Computed values

## Pb5Se4Te [P6_3/mmc]
GFN1-xTB (tight binding) results
lowest optical phonon at the zone centre (negative if imaginary): 11.92 cm⁻¹

## La4SnSe3 [I4/mmm]
HSE06 results
remark: doubtful: it includes the strain energy of another functional's geometry
energy of formation: -1.9 eV per atom

## PbMnWO6 [P312]
PBEsol results
energy of formation: -1.9 eV per atom

## Cd4ZnSe5 [I-4]
HSE06 results
mean electron mass: 0.11 electron masses

## CaAg2GeS4 [I-42m], uniaxially strained by -1.5% along [001]
r²SCAN results
volume: 21 Å³ per atom

## TiW2NiSi4 [Pm], uniaxially strained by -1.2% along [010]
PBEsol results
volume: 14 Å³ per atom

## V3Al [Cmcm]
r²SCAN results
lattice constant a: 5.848 Å
lattice constant b: 8.786 Å
lattice constant c: 4.264 Å
density: 5.450 g/cm³
mean distance to the nearest neighbour: 2.569 Å

## Ca2LaPt2PdGe3 [Amm2]
optPBE-vdW results
calculated band gap: 0.0 eV

## Pt2Ni2AgRu3 [Amm2]
PBEsol results
remark: doubtful: it relaxed to a cell whose proportions differ from the given one's by over 8%
density of states within about 0.4 eV of the Fermi level: 1.367 states/eV per atom
energy relative to the I4mm order: -60.53 meV/atom

## Lu3ScSb4 [Pm-3m], uniaxially strained by -1.5% along [111]
PBEsol results
calculated band gap: 0.0 eV

## LaY2O4 [Cmcm], -1.5% equibiaxial strain in (001)
MACE-MPA-0 (machine-learned potential) results
energy relative to the unstrained cell: 4.533 meV/atom
mean in-plane stress, positive in tension: -3.221 GPa

## Li2SrGeSe4 [I-42m], at 0.5 GPa
GAM results
onset of strong absorption (10 per μm): 3.006 eV
reflectance at 589 nm: 21.89 %
refractive index at 589 nm: 2.758
extinction coefficient at 589 nm: 0.010
refractive index at 193 nm: 1.974
extinction coefficient at 193 nm: 1.984